Task: estimate the GGA-PBE result for Ni5Fe3 in Pmm2, orthorhombic ((001) plane strained biaxially by +1%).
Answer: net magnetization 1.37 μ_B/atom

Q: What does MACE-MPA-0 (machine-learned potential) give for Cd4ZnO5 in I4/mmm?
A: The atomic volume is 13.0 A^3/atom.

Q: What does GGA-PBE give for ordered In0.25Ga0.25Al0.5P in Cm, monoclinic (remark: doubtful)?
A: The effective mass of electrons is 0.34 m_0.

Experimentally, Ga2O3 (R-3c) has a band gap of 5.1 eV (α, corundum).
Task: estimate the r2SCAN+D4 result for alpha-Ga2O3 in R-3c.
Answer: theoretical bandgap energy 3.64 eV

Q: What does r2SCAN+D3(BJ) give for Se5S in P1 (+1% uniaxial strain along [001])?
A: The strain averaged over the two transverse directions is -0.318 %.

Task: estimate the GGA-PBEsol result for indium(III) oxide (In2O3) in Pbcn, orthorhombic (-3.6% strain applied along the [001] axis).
Answer: E_strain 10.17 meV/atom and axial stress under uniaxial loading (tensile positive) -7.034 GPa

Q: What does GGA-PBEsol give for AlGa3In2Sb6 in P3m1, trigonal ((0001) plane strained biaxially by -0.5%)?
A: The atomic volume is 30.3 A^3/atom.

Q: What does GGA-PBEsol give for ordered Sc0.6In0.2Ga0.2N in Cm, monoclinic ((001) plane strained biaxially by +2.4%)?
A: The maximum first-shell bond length around scandium is 2.302 Å and the strain component in the direction normal to (001) is -1.858 %.

Task: estimate the PET-OMat-S+D3(BJ) (machine-learned potential) result for ordered In0.75Ga0.25Se0.75S0.25 in P3m1, trigonal.
Answer: bulk modulus B0 30 GPa

Q: What does rev-vdW-DF2 give for Sn3CdO4 in P4mm, tetragonal?
A: The theoretical bandgap energy is 0.44 eV.

Q: What does GGA-PBE give for Ti2Ru in Fm-3m, cubic?
A: The DOS near EF (about ±0.2 eV) is 1.524 states/eV per atom.

Q: What does GGA-PBE give for SnZrPbBaO6 in P4mm, tetragonal?
A: The atomic volume is 14.7 A^3/atom.

Task: estimate the MACE-MPA-0 (machine-learned potential) result for NiCoGeSi in Pmmm, orthorhombic (remark: without LO-TO splitting).
Answer: highest Γ-point phonon frequency 260 cm-1

Q: What does r²SCAN give for Al2In4As5Sb in P1, triclinic?
A: The atomic volume is 27.5 A^3/atom.

Experiment gives unstrained BaTiO3 (tetragonal, P4mm) a band gap of 3.2 eV.
Task: estimate the HSE result for tetragonal perovskite BTO (+2.4% biaxial strain in (110), no Poisson relaxation).
Answer: theoretical bandgap energy 3.24 eV

Task: estimate the r²SCAN result for LuYSi2O7 in C2/c, monoclinic.
Answer: atomic volume 12.8 A^3/atom